- V_O + NH complex near the a-HfO₂/a-SiO₂ interface, 1.2 Å deep in a-HfO₂, measured from interface 1: HSE06 (remark: one site in one model; its depth differs with its charge; this method missed its lab check) Fermi contact coupling of 14N at the atom carrying the most spin, charge state +1 29.2 MHz
- (V_O + N) near the interface of β-Ga₂O₃(-201) with overlying amorphous Al₂O₃, depth 1.1 Å in β-Ga₂O₃ (from interface 1): HSE06 (remark: one site in one model; this method missed its lab check) Fermi contact coupling of 14N at the atom carrying the most spin, charge state 0 32.7 MHz
- Ga_Al near the Al₂O₃/Al₀.₂₅Ga₀.₇₅N(0001) interface, Al₂O₃/Al₀.₂₅Ga₀.₇₅N interface #2 (N-polar, (000-1)), 0.9 Å on the amorphous Al₂O₃ side, bonded to 1N+3O: HSE06 (remark: one site in one model; this method missed its lab check) Fermi contact coupling of 14N at the atom carrying the most spin, charge state +1 28.8 MHz
- gallium vacancy in the vicinity of the interface between a pseudomorphic Al₀.₂₅Ga₀.₇₅N layer and GaN(0001), 6.2 Å into GaN from interface 1, Ga-polarity (0001) face of GaN touching Al₀.₂₅Ga₀.₇₅N, 4 bonds to N: HSE06 (remark: one site in one model; the defect moves or rebonds away from this site; this method missed its lab check) Fermi contact coupling of 14N at the atom carrying the most spin, charge state +4 33.8 MHz
- a Ga vacancy near the interface of Si3N4 on the polar faces of Al0.25Ga0.75N, 3.9 Å into the Al0.25Ga0.75N from interface 2, the N face, (000-1), of Al0.25Ga0.75N against Si3N4, at a site bonded to 4 N: HSE06 (remark: one site in one model; the defect moves or rebonds away from this site; this method missed its lab check) Fermi contact coupling of 14N at the atom carrying the most spin, charge state +2 51.8 MHz
- Ga vacancy near the GaN(1-100)/SiO₂ interface, 6.2 Å from interface 2 on the GaN side, site with 4 N neighbors: HSE06 (remark: one site in one model; this method missed its lab check) Fermi contact coupling of 14N at the atom carrying the most spin, charge state -2 40.0 MHz
- interstitial O near the interface of Al2SiO5 on GaN(0001), 0.4 Å into the amorphous Al2SiO5 from interface 2, the N face, (000-1), of GaN against Al2SiO5, bonded to 1 H + 1 N at charge 0, bonded to 2 Al at charge -2: HSE06 (remark: one site in one model; the defect moves or rebonds away from this site; this method missed its lab check) Fermi contact coupling of 14N at the atom carrying the most spin, charge state -1 32.2 MHz